Within DFT-PBE, tetragonal SrCaMn2Bi4 [P4mm] (uniaxial [100] strain of +2.4%) (remark: not the ground state; doubtful) is found to have a density of states within about 0.2 eV of the Fermi energy of 0.687 states/eV per atom.

Sr2SnRuO6 [I4/m] was studied in DFT-r2SCAN (remark: doubtful), where its lattice constant c equals 8.067 angstrom and its average Sn-site bond length (6 nearest neighbors) equals 2.057 angstrom.

orthorhombic Co5Pd [Amm2] (-1.5% equibiaxial strain in (001)) was studied in DFT-PBEsol, where its distance from cobalt to the furthest atom in its first coordination sphere equals 2.614 angstrom and its relative change in the (001) interplanar spacing equals 1.261 %.

Within DFT-PBEsol, a sheet of GeSSe (-1.5% biaxial strain in its plane) (remark: doubtful: the k-mesh, or the interpolation on it, may be too coarse) is found to have a lowest zone-center optical phonon frequency (negative if imaginary) of 113.6 cm^-1.

Within DFT-r2SCAN, monoclinic Ta6CN2 [C2/m] (-2.4% equibiaxial strain in (001)) is found to have a cell volume per atom of 13.2 Å³/atom.

Within DFT-PBEsol, tetragonal RuFe2Pd [P4/mmm] (-2.4% [100] uniaxial strain, lateral dimensions fixed) (remark: doubtful) is found to have a ⟨dNN⟩ of 2.529 angstrom, a shortest Pd–neighbor distance in the first coordination shell of 2.569 angstrom and a distance from palladium to the furthest atom in its first coordination sphere of 3.010 angstrom.

monoclinic Rb2GeSe3 [C2/m] (+3% equibiaxial strain in (001)) was studied in PET-OMat-S (machine-learned potential), where its elastic strain energy equals 4.328 meV per atom and its average in-plane stress (σxx + σyy)/2 (tensile > 0) equals 0.583 GPa.

BaSrTi2O6 [P4/mmm] (P4/mmm order with 33% unlike pairs) was studied in DFT-PBEsol, where its cell volume per atom equals 12.1 Å³/atom.

Within DFT-HSE06, monoclinic MgVAsO6 [Cm] (under 3 GPa) is found to have a calculated Eg (direct) of 3.858 eV.

trigonal MgCdZn2S4 [P3m1] was studied in DFT-PBE, where its electron effective mass equals 0.18 mₑ.

Within PBE0, orthorhombic Pb2ZrTiO6 [Amm2] (uniaxial [100] strain of -1%) is found to have a calculated Eg (direct) of 4.017 eV.

Within DFT-r2SCAN, monoclinic AgCuAl3 [Cm] is found to have a shortest Cu–neighbor distance in the first coordination shell of 2.593 angstrom and a distance from copper to the furthest atom in its first coordination sphere of 2.933 angstrom.